Computed values

CuHfSc(100) surface (P4/nmm), 4.7 Å slab
functional: DFT-PBEsol
density of states within about 0.2 eV of the Fermi level: 1.473 states/eV per atom

Sr8Ca (I4/mmm), (101) surface, 10.6 Å film
functional: DFT-HSE06
density of states within about 0.2 eV of the Fermi level: 1.089 states/eV per atom

NiAu (P4/nmm), (100) surface, 11.3 Å film
functional: DFT-HSE06
remark: doubtful: the cells may be in different spin or electronic states, so their differences needn't come from the stated change
density of states within about 0.2 eV of the Fermi level: 0.250 states/eV per atom
spin polarisation near the Fermi level: -10.79 %
largest spin moment on one atom: 1.018 μB

InAuPd₄ (C2/m)
functional: MGGAC
density of states within about 0.2 eV of the Fermi level: 0.385 states/eV per atom

Mg4AgCu (I422)
functional: DFT (LDA)
density of states within about 0.2 eV of the Fermi level: 0.338 states/eV per atom

Ni₂Ti₃Zr₂(110) surface (C2/m), 14.3 Å slab
functional: vdW-DF3-opt2
density of states within about 0.2 eV of the Fermi level: 1.309 states/eV per atom

Cu7Al6 (R-3m), (10-11) surface, 12.4 Å film
functional: r²SCAN+D3(BJ)
density of states within about 0.2 eV of the Fermi level: 0.262 states/eV per atom

AlFeRuTi(110) surface (F4̄3m), 8.4 Å slab
functional: DFT-PBEsol
density of states within about 0.2 eV of the Fermi level: 0.906 states/eV per atom
spin polarisation near the Fermi level: -36.87 %
largest spin moment on one atom: 1.890 μB

Sc₂SbTe (R3m)
functional: DFT-HSE06
density of states within about 0.2 eV of the Fermi level: 0.522 states/eV per atom
mean Fermi velocity: 4.090 10⁵ m/s

In₄ZrSc₅(110) surface (P4/mmm), 4.6 Å slab
functional: DFT-r2SCAN
density of states within about 0.2 eV of the Fermi level: 1.051 states/eV per atom

Y3AsS2 (P-3m1), (11-20) surface, 7.9 Å film
functional: r²SCAN+SOC
density of states within about 0.2 eV of the Fermi level: 0.517 states/eV per atom

MnBa₃N₃(0001) surface (P6₃/m), 10.9 Å slab
functional: optPBE-vdW
density of states within about 0.2 eV of the Fermi level: 0.474 states/eV per atom
spin polarisation near the Fermi level: 77.56 %
largest spin moment on one atom: 1.126 μB

Ag₆LaSr₂, (101̄0)-oriented film, ~14 Å thick ({11-20} of the parent hexagonal lattice)
functional: DFT-PBEsol
density of states within about 0.2 eV of the Fermi level: 0.532 states/eV per atom

Zn₈Pt₂Mn(010) surface (Immm), 10.5 Å slab
functional: r²SCAN+rVV10
remark: not the ground state
density of states within about 0.2 eV of the Fermi level: 0.328 states/eV per atom
largest spin moment on one atom: 4.091 μB

RuHf₂Si₂(100) surface (P4/mbm), 12.5 Å slab
functional: HSE12s
density of states within about 0.2 eV of the Fermi level: 0.432 states/eV per atom

ZnMn₂Zr₃(110) surface (P4/mmm), 4.5 Å slab
functional: DFT-r2SCAN
density of states within about 0.2 eV of the Fermi level: 0.835 states/eV per atom
spin polarisation near the Fermi level: -35.99 %
largest spin moment on one atom: 2.935 μB

Al₃CuNi₂Y₃, (101̄0)-oriented film, around 12 Å in thickness, indices relative to the ordered structure's axes, outermost Y exchanged for La
functional: HSE12
density of states within about 0.2 eV of the Fermi level: 0.523 states/eV per atom

Sn₃Ge₄C(112̄0) surface (P3m1), 4.0 Å slab
functional: DFT-r2SCAN
density of states within about 0.2 eV of the Fermi level: 0.479 states/eV per atom

Nb₄SbSe₈(001) surface (F4̄3m), 15.8 Å slab
functional: r²SCAN+D3(BJ)
density of states within about 0.2 eV of the Fermi level: 0.419 states/eV per atom

BaCuZn2 (R-3m), (11-20) surface, 8.5 Å film
functional: DFT-PBEsol
density of states within about 0.2 eV of the Fermi level: 0.735 states/eV per atom

Al₂In₂N₃P (P3m1)
functional: DFT-PBEsol
density of states within about 0.2 eV of the Fermi level: 0.208 states/eV per atom

AgNiSe₃, (010)-oriented film, around 12 Å in thickness, indices relative to the ordered structure's axes, outermost Se exchanged for Te
functional: DFT-PBEsol
density of states within about 0.2 eV of the Fermi level: 0.652 states/eV per atom

Ga₄NiRu₂La(101̄0) surface (R3̄m), 3.6 Å slab
functional: DFT-PBEsol
density of states within about 0.2 eV of the Fermi level: 0.522 states/eV per atom

LaHfAu2Ga2 (P-6m2)
functional: SG4
density of states within about 0.2 eV of the Fermi level: 0.701 states/eV per atom